{"compound": "indium gallium nitride (InGaN2)", "space_group": "P3m1, #156", "system": "+2% biaxial strain in the (0001) plane", "method": "GFN1-xTB (tight binding)", "energy relative to the unstrained cell [meV/atom]": 5.729, "mean in-plane stress, positive in tension [GPa]": 3.016}
{"compound": "BaSrHfSnO6", "space_group": "Pmmm, #47", "system": "+1.6% uniaxial strain along [010], other dimensions held", "method": "PET-OMAD-S (machine-learned potential)", "energy relative to the unstrained cell [meV/atom]": 3.039, "uniaxial stress, positive in tension [GPa]": 4.325}
{"compound": "Ge5Si7", "space_group": "Cm, #8", "system": "-1% biaxial strain in the (001) plane", "method": "Tersoff (force field)", "energy relative to the unstrained cell [meV/atom]": 2.165, "mean in-plane stress, positive in tension [GPa]": -1.638}
{"compound": "La2Lu2N3F3", "space_group": "Pm, #6", "system": "-1% biaxial strain in the (001) plane", "method": "MACE-MPA-0 (machine-learned potential)", "energy relative to the unstrained cell [meV/atom]": 1.394, "mean in-plane stress, positive in tension [GPa]": -1.411}
{"compound": "HfWO4", "space_group": "P21", "system": "+4.5% shear strain between [100] and [010]", "method": "HSE06", "remark": "doubtful: it includes the strain energy of another functional's geometry", "energy relative to the unstrained cell [meV/atom]": 6.343}
{"compound": "Cs2Ge2Cl3Br3", "space_group": "Cm, #8", "system": "+2.25% shear strain between [001] and [010]", "method": "LDA", "energy relative to the unstrained cell [meV/atom]": 0.493, "shear stress [GPa]": 0.228}
{"compound": "Mg2SnSiN4", "space_group": "I-4", "system": "+1.5% biaxial strain in the (001) plane", "method": "PBEsol", "energy relative to the unstrained cell [meV/atom]": 2.149, "mean in-plane stress, positive in tension [GPa]": 1.941}
{"compound": "lanthanum nickel lithium antimonide (La2NiLiSb4)", "space_group": "P-4m2, #115", "system": "-2% biaxial strain in the (100) plane", "method": "MACE-MPA-0 (machine-learned potential)", "energy relative to the unstrained cell [meV/atom]": 7.231, "mean in-plane stress, positive in tension [GPa]": -2.341}
{"compound": "CdPbSSe", "space_group": "R3m, #160", "system": "+1.5% biaxial strain in the (11-20) plane", "method": "PET-OMAD-S (machine-learned potential)", "energy relative to the unstrained cell [meV/atom]": 2.876, "mean in-plane stress, positive in tension [GPa]": 1.250}
{"compound": "magnesium indium gallium oxide (Mg2InGa3O8)", "space_group": "R-3m, #166", "system": "+1.6% biaxial strain in the (0001) plane, other dimensions held", "method": "MACE-MPA-0 (machine-learned potential)", "energy relative to the unstrained cell [meV/atom]": 6.342, "mean in-plane stress, positive in tension [GPa]": 5.416}
{"compound": "tin bismuth telluride (SnBi4Te7)", "space_group": "P-3m1, #164", "system": "+2.4% biaxial strain in the (0001) plane", "method": "GFN1-xTB (tight binding)", "energy relative to the unstrained cell [meV/atom]": 5.488, "mean in-plane stress, positive in tension [GPa]": 1.254}
{"compound": "Pb7S6Se", "space_group": "C2/m, #12", "system": "+1% uniaxial strain along [001]", "method": "CHGNet 0.3.0 (machine-learned potential)", "energy relative to the unstrained cell [meV/atom]": 0.112, "uniaxial stress, positive in tension [GPa]": 0.161}